c-Si (Fd-3m) containing 1.5×10²¹ Ga atoms per cm³ on lattice sites (3.12 at.%) (regularly spaced neutral dopants, constrained to the pristine r2SCAN cell, no SO coupling) was studied in LAK on r²SCAN geometries (remark: not checked against measurements), where its band velocity relative to the undoped band's (corrected for the array's band folding, at the Fermi surface) equals 1.01, its spectral weight kept by the unfolded band (at the Fermi surface) equals 78 %, its share of the band on Ga (at the Fermi surface) equals 11 % and its share of the band on the replaced atom before doping (at the Fermi surface) equals 3.1 %.
Within HSE06 on r²SCAN geometries, bulk GaAs (F-43m) in which 3.7% of the gallium sites are occupied by beryllium (impurity density 8.1×10²⁰ cm⁻³) (regularly spaced neutral dopants, constrained to the pristine r2SCAN cell, no SO coupling) (remark: not checked against measurements) is found to have a band velocity relative to the undoped band's (corrected for the array's band folding, at the Fermi surface) of 1, a spectral weight kept by the unfolded band (at the Fermi surface) of 99 %, a share of the band on Be (at the Fermi surface) of 0.8 % and a share of the band on the replaced atom before doping (at the Fermi surface) of 1.0 %.
Within HSE06 on r²SCAN geometries, crystalline InGaZnO$_4$ (R3m) at a substitutional Ta doping level of 3.1×10²¹/cm³ (Zn-site fraction 25%) (gallium and zinc occupying different crystal layers, neutral dopant superlattice, r2SCAN cell parameters of the undoped host, site symmetry m (C$_s$), SOC excluded) (remark: not checked against measurements; another form is close in energy, and other methods may prefer it) is found to have a band velocity relative to the undoped band's (corrected for the array's band folding, at the Fermi surface) of 1.04, a spectral weight kept by the unfolded band (at the Fermi surface) of 86 %, a share of the band on Ta (at the Fermi surface) of 4.8 % and a share of the band on the replaced atom before doping (at the Fermi surface) of 2.0 %.
Al-doped Si (Fd-3m, 9.2×10²⁰ cm⁻³, 1.85 at.% substitutional Al) (regularly spaced neutral dopants, constrained to the pristine r2SCAN cell, no SO coupling) was studied in r2SCAN (remark: not checked against measurements), where its band velocity relative to the undoped band's (corrected for the array's band folding, at the Fermi surface) equals 0.96, its spectral weight kept by the unfolded band (at the Fermi surface) equals 85 %, its share of the band on Al (at the Fermi surface) equals 5.4 % and its share of the band on the replaced atom before doping (at the Fermi surface) equals 1.9 %.
heavily selenium-doped GaN (P63mc, 2.78% of the nitrogen replaced, 1.2×10²¹ dopant atoms/cm³) (regularly spaced neutral dopants, constrained to the pristine r2SCAN cell, no SO coupling) was studied in HSE06 on r²SCAN geometries (remark: not checked against measurements), where its band velocity relative to the undoped band's (corrected for the array's band folding, at the Fermi surface) equals 1.01, its spectral weight kept by the unfolded band (at the Fermi surface) equals 93 %, its share of the band on Se (at the Fermi surface) equals 0.7 % and its share of the band on the replaced atom before doping (at the Fermi surface) equals 1.8 %.
Within r2SCAN, β-Ga2O3 (C2/m) with Ce on 8.33% of the Ga sites (3.2×10²¹ cm⁻³) (periodic array of neutral dopants, site beside 6 O, at the undoped r2SCAN lattice, no spin-orbit coupling) (remark: not checked against measurements; dopant states pin the Fermi level, so the carrier count is an estimate) is found to have a band velocity relative to the undoped band's (corrected for the array's band folding, conduction band, at the level that 0.5 electrons per dopant would reach) of 1.02, a spectral weight kept by the unfolded band (conduction band, at the level that 0.5 electrons per dopant would reach) of 80 %, a share of the band on Ce (conduction band, at the level that 0.5 electrons per dopant would reach) of 4.8 % and a share of the band on the replaced atom before doping (conduction band, at the level that 0.5 electrons per dopant would reach) of 4.1 %.
Within HSE06 on r²SCAN geometries, heavily C-doped Si$_3$Ge (P-4m2) with 6.25% substitution on the Ge sublattice (7.5×10²⁰ cm⁻³) (ordered alloy, neutral dopants in a periodic supercell, undoped r2SCAN lattice parameters, without SOC) (remark: not checked against measurements) is found to have a band velocity relative to the undoped band's (corrected for the array's band folding, conduction band, at the level that one electron per dopant would reach) of 0.97, a spectral weight kept by the unfolded band (conduction band, at the level that one electron per dopant would reach) of 92 %, a share of the band on C (conduction band, at the level that one electron per dopant would reach) of 1.6 % and a share of the band on the replaced atom before doping (conduction band, at the level that one electron per dopant would reach) of 1.7 %.
InGaZnO4 (R3m) with Si on 11.1% of the Zn sites (1.4×10²¹ cm⁻³) (crystal with Ga and Zn in separate layers, periodic array of neutral dopants, at the undoped r2SCAN lattice, no spin-orbit coupling) was studied in r2SCAN (remark: not checked against measurements), where its band velocity relative to the undoped band's (corrected for the array's band folding, at the Fermi surface) equals 0.99, its spectral weight kept by the unfolded band (at the Fermi surface) equals 95 %, its share of the band on Si (at the Fermi surface) equals 0.5 % and its share of the band on the replaced atom before doping (at the Fermi surface) equals 1.1 %.